Calculated properties

Crystal; Space group; Case; Functional; Remark; Result
β-Ga2O3 film (C2/m phase, (100) orientation, free-standing, 6 cation layers); -; indexed on a 12.2 × 3.0 × 5.8 Å cell, 2×1 cell, with 2 × (O replaced by NH) on each face per 35 Å² cell; one-shot HSE06 on r2SCAN+rVV10 orbitals and geometries; "not checked against measurements; sensitive to the arrangement of H"; change in ionisation energy from the bare film (from the bulk band edge, mean of both faces) -1.51 eV
wz-AlN with Sc on 25% of all cation sites, ordered into alternate cation layers along c; -; no applied stress or strain, modeled with an Al36Sc12N48 cell; PBEsol; -; longitudinal sound speed along c at open circuit 9.21 km/s
isolated neutral Li–As diatomic system; -; zero of energy at infinitely separated atoms, lowest electronic state obtained; scalar-relativistic MP2; not checked against measurements; "interaction energy (0.35 Å apart) 573.6 eV; interaction energy (0.4 Å apart) 419.3 eV; interaction energy (0.45 Å apart) 314.0 eV; interaction energy (0.5 Å apart) 237.3 eV; interaction energy (0.6 Å apart) 136.9 eV; interaction energy (0.7 Å apart) 80.98 eV"
(001)Si/SiO2 structure (model no. 2); -; "Si atom (bonded to 1 H at 1.49 Å, 1 O at 1.63 Å and 2 Si at 2.29 to 2.32 Å; bonded to the added H; 2.3 Å into the Si from the interface) at an O vacancy with added H (charge 0; spin moment 1 μB; 1.1 Å into the Si from the interface) in a stack"; HSE06; "one small model of the interface; the passivant doesn't stay bonded at the defect"; intrinsic-atomic-orbital (IAO) charge of Si (ground state) 0.61 e
H_i defect in amorphous In-Zn oxide, cation ratio In:Zn = 5:1; -; 28 sampled electron trap sites, E_F at the CBM; HSE06; a learned potential made the glass; share of sites whose stable charge is +1 100 %
the aqueous cleavage of the Si-H bond of Si(OH)2F-H by HF; -; 3 further explicit waters, etchant at 1 mol/L, associative path; ωB97M-V/SMD//B3LYP-D4; this method missed its lab check; "gas-phase electronic part of the Gibbs energy barrier at 25 °C 39.5 kJ/mol; continuum solvation part of the Gibbs energy barrier at 25 °C -24.9 kJ/mol; zero-point part of the Gibbs energy barrier at 25 °C 6.5 kJ/mol; thermal enthalpy part of the Gibbs energy barrier at 25 °C -1.8 kJ/mol; entropic (-TΔS) part of the Gibbs energy barrier at 25 °C 51.9 kJ/mol"
h-BN; No. 194; O_{N} center, at the measured lattice, charge 0, spin 1/2, about Cs symmetry, nucleus: N with 3 B at 1.44 to 1.45 Å, 3.7 Å from the atom with the most spin; HSE06; -; "principal ¹⁴N hyperfine value (smallest in size) 0.42 MHz; principal ¹⁴N hyperfine value (middle in size) 0.43 MHz; principal ¹⁴N hyperfine value (largest in size) 0.70 MHz; core-polarization part of the isotropic ¹⁴N hyperfine coupling -0.02 MHz"
h-BN-like GaN with 25% Sc substitution on the cation sublattice, layers constrained to be planar; -; pinned to the wurtzite polymorph's (0001) surface mesh, biaxial in-plane strain of 0%, cation disorder from a single Ga36Sc12N48 SQS; r2SCAN+rVV10; not checked against measurements; "lattice constant a 3.267 Å; lattice constant c 4.888 Å"
surface reaction Al(C2H5)3Br* + TaBr4* ⟶ Al(C2H5)2Br* + Ta(C2H5)Br4* on the Al-terminated Al3Ta(110) slab; -; -; r2SCAN+rVV10//rev-vdW-DF2; this method puts whole depositions too far uphill; reaction energy (each species adsorbed separately) 0.08 eV
amorphous SiO2 with 4.1 OH per 100 Å² of surface; -; "reaction Mo(CO)6 → Mo(CO)5* + CO at a full inhibitor layer of butyltrihydroxysilane (bound by Si(nBu)(OH)3 + H* → SiC4H11O2* + H2O; 2.8 per nm²), 1.45 nm² surface unit cell, gas-phase pressure of 10 Pa"; transition-state theory on r2SCAN+rVV10; "not checked against measurements; from a constrained structure, not a true saddle; one patch of a glass that a learned potential made; the slab has a lower form; with estimated vibrations"; "log10 of the prefactor of the reaction from the adsorbed state in s⁻¹ (250 °C) 12.1; log10 of the rate constant of the reaction from the adsorbed state in s⁻¹ (250 °C) -5.2"
Si DB (back bonds: 2 Ge, 1 Si) near the HfO2/SiO2/Si0.75Ge0.25(001) interface (Si0.75Ge0.25 pseudomorphic to Si); -; 0.6 Å into the Si0.75Ge0.25 from interface 4, the lower (001) face of Si0.75Ge0.25 against SiO2, total charge 0, reaction: Si• + H2O → Si-OH + H; HISS; "one path at one site in one model; the released atom ends up bonded, not free; may include a change elsewhere in the stack; not checked against measurements"; "energy of the initial state relative to the neutral dangling bond alone and H2O in the gas 0.15 eV; energy of the transition state relative to the neutral dangling bond alone and H2O in the gas 1.48 eV; energy of the final state relative to the neutral dangling bond alone and H2O in the gas -0.01 eV"
diamond cubic Si; Fd-3m; La on Si's site; DD-RSH-CAM; "not converged with the cell's size; less sure for a partly filled d or f shell; this method missed its lab check"; "transition level above valence band (+1/0) 0.52 eV; transition level below conduction band (+1/0) 0.57 eV; transition level above valence band (0/-1) 0.76 eV; transition level below conduction band (0/-1) 0.33 eV"
the gas-phase dissociative ionization e⁻ + SbFBr2 → SbFBr⁺ + Br + 2 e⁻; -; -; r2SCAN-D4//ωB97X-D3(BJ); not checked against measurements; thermochemical threshold energy at 0 K 11.30 eV
reaction C6H6* → CHCHCHCHCHCH* on Mo(110); -; -; optB88-vdW//rev-vdW-DF2; not checked against measurements; reaction energy (each species adsorbed separately) -0.09 eV
amorphous Si2N2O with 1.7 NH2, 3.4 OH and 3.4 NH per nm²; -; reaction SiCl4 → SiCl3* + Cl*, 1.18 nm² cell, gas at 10 Pa; transition-state theory on ωB97M-V//r2SCAN+rVV10; "r2SCAN+rVV10 missed its lab check on sticking probabilities; its edge-sharing tetrahedra may be unusually reactive; one patch of a glass that a learned potential made; the product can fall back, so it assumes a further step that takes 1 s; the slab has a lower form; with estimated vibrations"; "log10 of the net rate per site in s⁻¹, ignoring competing reactions (150 °C) -3.9; log10 of the net rate per site in s⁻¹, ignoring competing reactions (250 °C) -3.3; log10 of the net rate per site in s⁻¹, ignoring competing reactions (350 °C) -3.2; log10 of the net rate per site in s⁻¹, ignoring competing reactions (450 °C) -4.4"
ZnGaInO4; No. 10; (N_{O} + F_{O}) complex, cation-ordered structure, lowest-energy configuration for each charge state; HSE06; not checked against measurements; "lowest principal value of the elastic dipole (positive if it expands the crystal) (charge 0) 1.9 eV; middle principal value of the elastic dipole (positive if it expands the crystal) (charge 0) 3.2 eV; highest principal value of the elastic dipole (positive if it expands the crystal) (charge 0) 5.5 eV"
clean ruthenium (0001) surface; -; "reaction Ru(tmm)(CO)3 → Ru(tmm)(CO)2* + CO* (Ru(tmm)(CO)3 = tricarbonyl(trimethylenemethane)ruthenium) at a full inhibitor layer of methanesulfonic acid (bound by MeSO3H → CH3SO3* + ½ H2; 5.7 per nm²), less one molecule per cell,, 1.57 nm² periodic slab model"; rev-vdW-DF2//r2SCAN+rVV10; "not checked against measurements; a structure isn't fully relaxed; a surface atom is drawn up, over an unknown barrier; from a constrained structure, not a true saddle; the inhibitors move aside, over an unknown barrier"; "transition-state energy (relative to the separated reactants) 3.53 eV; activation barrier (from the adsorbed state) 4.08 eV; shift of the transition-state energy by the inhibitor (inhibited less uninhibited surface, each at its best site) 6.87 eV"
clean tungsten (110) surface; -; "MoF6 adsorbed on a full inhibitor layer of acetic acid (bound by AcOH → C2H3O2* + ½ H2; 7.4 per nm²), 1.48 nm² periodic slab model"; transition-state theory on rev-vdW-DF2//r2SCAN+rVV10; "not checked against measurements; each molecule is taken to wait as the bound ion; the adsorbed precursor is ionized, so this holds only at about one per cell; with estimated vibrations"; "Arrhenius activation energy of molecular desorption (400 °C) 1.32 eV; log10 of the rate constant of molecular desorption in s⁻¹ (250 °C) 2.6; log10 of the rate constant of molecular desorption in s⁻¹ (400 °C) 5.5; log10 of the rate constant of molecular desorption in s⁻¹ (550 °C) 7.2"
gas-phase dissociation Sn(CH2Ph)Cl3⁺ → Sn(CH2Ph)Cl2 + Cl⁺; -; -; ωB97M-V//ωB97X-D3(BJ); not checked against measurements; dissociation energy at 0 K 8.08 eV
strontium-doped ZrO2 in the polar Pca2_1 phase, Sr on 3.12% of cation sites with compensating V_O on 1.56% of O sites; -; (111) film, 0% biaxial strain, Zr31SrO63 SQS cell, single domain, axis 1 = long axis, axis 3 ∥ P (fluorite reference); PBEsol; not checked against measurements; piezoelectric constant d33,f of a clamped film (along its normal) -2.72 pm/V
gaseous RhMeF2; -; name: difluoro(methyl)rhodium; B2GP-PLYP-D3(BJ)//ωB97X-D3(BJ); the singlet is spin-contaminated, so the true gap is probably about twice this; electronic energy of the singlet relative to the triplet 0.37 eV
tetragonal (P42/nmc) ZrO2 with Gd on 12.5% of the cation sites, Si on 6.25% of the cation sites and compensating vacancies on 3.12% of the O sites; -; stress-free, one quasi-random Zr26Gd4Si2O62 cell; HSE06; "the same calculation in r2SCAN+rVV10 missed its lab check; the tetragonal cell is distorted, and is tetragonal only on average"; "mean static permittivity (at fixed strain) 32.4; lowest principal static permittivity (at fixed strain) 23.7; middle principal static permittivity (at fixed strain) 33.3; highest principal static permittivity (at fixed strain) 40.2"
decomposition of adsorbed CH3N(CH2)CHO to adsorbed CH3NCHO and adsorbed CH2 on the Cu(111) surface; -; -; rev-vdW-DF2; this method missed its lab check; activation barrier from the adsorbed reactant 1.22 eV
fcc Cu(111) / Ti-terminated C49 TiSi2(010) junction; -; bottom layer first, 16 lower to 7 upper surface cells, strain at most 0.5%, close-packed rows parallel; r2SCAN + Landauer transport; "this method missed its lab check on sharp joins of pure metals; an idealized interface"; "specific resistance 9.33 fΩ m²; mean electron reflection probability (incident from the lower Cu) 92.6 %; mean electron reflection probability (incident from the upper TiSi2) 62.2 %; Landauer conductance per area 0.08288 ×10¹⁵ S/m²"